| compound | system | functional | remark | shortest distance from the molecule's Al to an inhibitor's O [angstrom] | precursor Al height above the top non-hydrogen atom of the undisturbed layer [angstrom] | Bader charge of the adsorbate [e] |
|---|---|---|---|---|---|---|
| bare Ru(0001) | trimethylaluminium adsorbed on a full inhibitor layer of acetic acid (bound by AcOH → C2H3O2* + ½ H2; 7.6 per nm²), 1.57 nm² cell | r²SCAN+rVV10 | the inhibitors move aside, over an unknown barrier | 1.88 | 1.9 | 0.02 |
| clean Cu(111) | isopropoxodimethylaluminium adsorbed on a full inhibitor layer of acetylacetone (enol) (bound by Hacac → C5H7O2* + ½ H2; 2.7 per nm²), 1.48 nm² surface unit cell | r²SCAN+rVV10 | the inhibitors move aside, over an unknown barrier | 1.84 | 0.5 | 0.09 |